r²SCAN run on AgZr₂TeO₈ [C2/m, monoclinic] finished: conduction-band effective mass = 2.90 mₑ
r²SCAN run on Li₂TlPS₄ [I-42m, tetragonal] finished: conduction-band effective mass = 0.84 mₑ
r2SCAN+rVV10 run on Rb3GePSe7 [P-1] finished: conduction-band effective mass = 2.10 mₑ
r²SCAN run on olivine-type Mg₂SiSe₄ finished: conduction-band effective mass = 0.48 mₑ
r²SCAN run on SrSbO₃ [P2₁/c, monoclinic] finished: conduction-band effective mass = 0.40 mₑ
r2SCAN+rVV10 run on C₁₂H₈Br₂N₄Ni [Fdd2, orthorhombic] finished: conduction-band effective mass = 3.40 mₑ
r²SCAN run on Na₆Sn₂S₇ [C2/c, monoclinic] finished: conduction-band effective mass = 0.40 mₑ
r²SCAN run on PbRhPuO₆ [P-31c, trigonal] finished: conduction-band effective mass = 7.10 mₑ
r2SCAN+rVV10 run on K₃Tb₂DySe₆ [C2/m, monoclinic] finished: conduction-band effective mass = 0.52 mₑ
r2SCAN+rVV10 run on Ba₂AuN [R-3m, rhombohedral] finished: conduction-band effective mass = 0.27 mₑ
r²SCAN run on Li3SmDy2S6 [C2/m] finished: conduction-band effective mass = 0.47 mₑ
r2SCAN+rVV10 run on CaAuBr₄ [P2₁/c, monoclinic] finished: conduction-band effective mass = 9.10 mₑ
r²SCAN run on Li₂AgRhCl₆ [R3, rhombohedral] finished: conduction-band effective mass = 2.30 mₑ
r2SCAN+rVV10 run on K₂InAlSe₄ [I-4, tetragonal] finished: conduction-band effective mass = 0.32 mₑ
r2SCAN+rVV10 run on C3H6N6O [P21/c] finished: conduction-band effective mass = 16.00 mₑ
r2SCAN+rVV10 run on C20H10O18Sm2 [P-1] finished: conduction-band effective mass = 7.20 mₑ